Calculated properties

Calculations on the gas-phase reaction Al(CH3)3 + cyclo[OSiH2OSiH2] → Al(OSiH2OSiH2CH3)(CH3)2 (second reactant: a molecular model of a siloxane ring of two Si; surface modeled: silica) with transition-state theory with Eckart tunneling on PBE0-D3(BJ)//ωB97X-D3(BJ) (remark: not checked against measurements; overstated, as the saddle lies below the reactants) yield a log10 of the high-pressure-limit rate constant (cm³ molecule⁻¹ s⁻¹) at 100 °C of -9.5, a log10 of the high-pressure-limit rate constant (cm³ molecule⁻¹ s⁻¹) at 200 °C of -9.4, a log10 of the high-pressure-limit rate constant (cm³ molecule⁻¹ s⁻¹) at 300 °C of -9.6 and a log10 of the high-pressure-limit rate constant (cm³ molecule⁻¹ s⁻¹) at 400 °C of -10.1.